Calculated properties

Calculations on an O atom (bonded to 1 In, 1 Ga and 1 Zn; 2.70 Å from the defect) at an O vacancy holding two H (charge 0; as two H on metals; the missing O was bonded to 3 In and 1 Zn; nearest metals In at 1.8 Å, Zn at 2.0 Å, In at 2.2 Å, In at 2.6 Å and Ga at 3.5 Å) in a-InGaZnO$_4$ with r²SCAN (remark: such values missed their lab check; a learned potential made the glass; includes a lasting rearrangement of the glass) yield a ¹⁷O C_Q of 4.96 MHz and an electric field gradient asymmetry parameter of 0.60.

With HSE06 on r2SCAN geometries, we obtain for an O atom (bonded to 4 In at 2.10 to 2.30 Å) in amorphous In2O3 (defect-free, quenched sample 1) (remark: such values missed their lab check; a learned potential made the glass) a ¹⁷O C_Q of 3.46 MHz.

Calculations on an O atom (bonded to 2 In, 1 Ga and 1 Zn; 3.70 Å from the defect) at an O vacancy (charge +2; the missing O was bonded to 2 In and 2 Ga; nearest metals Ga at 2.3 Å, In at 2.3 Å, Ga at 2.6 Å, In at 2.6 Å and In at 3.4 Å) in amorphous In-Ga-Zn oxide (In:Ga:Zn = 4:2:3) with LAK on r2SCAN geometries (remark: such values missed their lab check; a learned potential made the glass; the sign means little, as η is near 1) yield a ¹⁷O C_Q of -2.28 MHz.

With r²SCAN, we obtain for an O atom (bonded to 1 In, 2 Ga and 1 Zn; 3.11 Å from the defect) at interstitial H (charge -1; as H on metal; nearest metals Zn at 1.7 Å, Zn at 1.7 Å, Ga at 2.5 Å, Zn at 3.0 Å and Ga at 3.2 Å) in amorphous 1:1:2 indium-gallium-zinc oxide (remark: such values missed their lab check; a learned potential made the glass; usually not the lowest form at this charge) a ¹⁷O C_Q of 3.05 MHz and an electric field gradient asymmetry parameter of 0.89.